formula, symmetry, system, method, remark, result, expt.
SnGe12Si3, Pm, "neutral Ge-on-Si antisite (site 3 of 3), 32-atom cell", DFT-HSE06, -, calculated largest Eg near the Fermi energy 0.618 eV; calculated energy gap between occupied and unoccupied states 0.618 eV, -
AlAg₂BO₄, No. 82, -, DFT-r2SCAN, -, calculated largest Eg near the Fermi energy 1.328 eV; calculated energy gap between occupied and unoccupied states 1.328 eV, -
CsCaAt3, Cmcm, "I substituting for At (4-fold site), 8.33% I", DFT-PBEsol, -, calculated largest Eg near the Fermi energy 2.761 eV; calculated energy gap between occupied and unoccupied states 2.761 eV, -
NaNbO3, R3c, -, DFT-HSE06, -, calculated largest Eg near the Fermi energy 4.127 eV; calculated energy gap between occupied and unoccupied states 4.127 eV, "NaNbO3 (perovskite, Pbcm): band gap = 3.3 eV"
Si2CN4, Aea2, "Ru substituting for Si, 1 in 8", TASK, doubtful, calculated largest Eg near the Fermi energy 1.742 eV, -
post-perovskite magnesium metasilicate, -, "substitutional Ca impurity at the Mg site (Ca_Mg), 1 in 12", DFT-HSE06, -, calculated largest Eg near the Fermi energy 6.951 eV; calculated energy gap between occupied and unoccupied states 6.951 eV, "undoped MgSiO3 (enstatite, Pbca): band gap = 8.8 eV (300 K, normal-incidence specular reflectance)"
CdBa₂Se₃, No. 62, "substitutional Bi impurity at the Cd site (Bi_Cd), 1 in 8", r2SCAN+rVV10, -, calculated largest Eg near the Fermi energy 1.666 eV; calculated energy gap between occupied and unoccupied states 0.000 eV, -
Ga2SiTe, I-42d, "Ge substituting for Si, 1 in 8", DFT-HSE06, -, calculated largest Eg near the Fermi energy 1.378 eV; calculated energy gap between occupied and unoccupied states 1.378 eV, -
GaIn₂AsSb₂, No. 115, -, CAM-B3LYP+SOC, -, calculated largest Eg near the Fermi energy 1.879 eV; calculated energy gap between occupied and unoccupied states 1.879 eV, -
ordered GaTe₀.₂₅Se₀.₇₅, No. 11, "neutral vacant Ga site (Va_Ga) (site 1 of 4), 32-atom cell", rVV10, -, calculated largest Eg near the Fermi energy 0.396 eV; calculated energy gap between occupied and unoccupied states 0.000 eV, -
Mo₆CaTe₆, No. 174, "neutral vacant Te site (Va_Te) (site 1 of 2), 26-atom cell", DFT-HSE06, -, calculated largest Eg near the Fermi energy 0.259 eV; calculated energy gap between occupied and unoccupied states 0.259 eV, -
HgCdMgS₃, No. 8, "substitutional In impurity at the Hg site (In_Hg) (site 2 of 2), 1 in 4", DFT-HSE06, -, calculated largest Eg near the Fermi energy 1.864 eV; calculated energy gap between occupied and unoccupied states 0.000 eV, -